First-principles data

[r²SCAN] an O vacancy with added F near the interface of amorphous Al2O3 on amorphous InGaZnO4, 5.1 Å into the amorphous Al2O3 from interface 2 (remark: one site in one model; includes a wider rearrangement of the stack; a lower structure may be missing; not checked against measurements): F dissociation energy to interstitial F 4.2 Å into a-Al2O3, EF at the VBM of a-InGaZnO4 = 0.64 eV, F dissociation energy to interstitial F 4.2 Å into a-Al2O3, EF at mid-gap of a-InGaZnO4 = 0.64 eV, F binding energy relative to interstitial F 4.2 Å into a-Al2O3, positive if bound, EF at the CBM of a-InGaZnO4 = 0.64 eV